Calculated properties

FeCo₇ (space group No. 187), (112̄0) surface plane, 3.7 Å thick film | PBEsol | work function 4.46 eV